{"compound": "LaNi3Cu2", "space_group": "P6/mmm", "system": "(10-10) surface", "method": "the study of adsorption in HSE06+D4 (starting from r2SCAN's structures)", "adsorption energy of O by HSE06+D4 [eV]": -2.05, "adsorption energy of N by HSE06+D4 [eV]": -1.09, "adsorption energy of N less that of O by HSE06+D4 [eV]": 0.96}
{"compound": "Nb3Te", "space_group": "Pm-3n", "system": "(211) surface", "method": "the study of adsorption in HSE06+D4 (starting from r2SCAN's structures)", "adsorption energy of O by HSE06+D4 [eV]": -2.325}